First-principles data

r2SCAN+D3(BJ) gives C₁₄H₁₆Cl₂N₂O₆ (#2) a longest distance from N to its first shell of neighbours of 1.019 Å.
r2SCAN+rVV10 predicts that Mg₂TeCl₂ (#164) has a mean electron effective mass of 0.40 m_e.
HSE gives Co₂Ag₃Ir₃ (#38) a density of states within about 0.2 eV of the Fermi level of 0.384 states/eV per atom, a spin polarisation near the Fermi level of -32.89 % and a largest spin moment on one atom of 2.339 μB.
GGA-PBEsol predicts that MgSn₅Se₆ (#12) (remark: doubtful: it includes the strain energy of another functional's geometry) has a formation energy of -0.60 eV/atom.
HSE06+D3(BJ) gives C₂N₂S (#61) a computed smallest direct gap of 4.936 eV.
MGGAC gives MgNa2SnSe4 (I-4) a hole mass (harmonic mean over directions) of 0.757 m_e.
SCAN gives In₃AlN₂Sb₂ (#25) a density of states within about 0.2 eV of the Fermi level of 0.281 states/eV per atom.
HSE gives LiAgHgSiTe₄ (#7) a computed smallest direct gap of 1.322 eV.
rev-vdW-DF2 gives VTe₃ (#11) a volume of 26.2 Å³/atom.
TM gives Cs₆AgAuS₂ (#187) a computed band gap of 1.50 eV.
GGA-PBEsol predicts that Sc₄Sb₃Se (#65) (-0.5% equibiaxial strain in (001)) has a density of states within about 0.2 eV of the Fermi level of 0.317 states/eV per atom, an energy relative to the unstrained cell of 0.574 meV/atom and a mean in-plane stress, positive in tension of -0.730 GPa.
r²SCAN gives AgZn₂GaO₄ (#121) a computed smallest direct gap of 0.678 eV.
DD-PBE0 gives C₁₀H₆Cl₂N₄ (#2) a computed smallest direct gap of 3.819 eV.
PET-OMat-S (machine-learned potential) gives Cr3Si-type Nb₃Si (-2.4% equibiaxial strain in (111)) an energy relative to the unstrained cell of 17.53 meV/atom and a mean in-plane stress, positive in tension of -7.399 GPa.
r²SCAN gives Pt₁₀CdIn (#65) a lattice constant a of 4.015 Å, a lattice constant b of 12.05 Å, a lattice constant c of 7.884 Å, a density of 18.97 g/cm³, a mean distance to the nearest neighbour of 2.789 Å and a shortest distance from In to its first shell of neighbours of 2.810 Å.
N12 predicts that CdGa4Sb4Se (R3m) (-0.8% biaxial strain in the (0001) plane) has a volume of 28.3 Å³/atom.